Computed values

Compound & Symmetry & System & Theory & Remark & E$_{f}$ − E$_{f}$,min for C sites, Os-rich limit bounded by zero native defect formation energy [eV] & E$_{f}$ − E$_{f}$,min for C sites, Al-rich limit bounded by zero native defect formation energy [eV] & E$_{f}$ − E$_{f}$,min for C sites at mid-range chemical potentials [eV] \\
\hline
OsAl & Pm$\bar{3}$m & $\mathrm{C_{i}}$ defect & PBEsol & not checked against measurements & 0.00 & 0.00 & 0.00 \\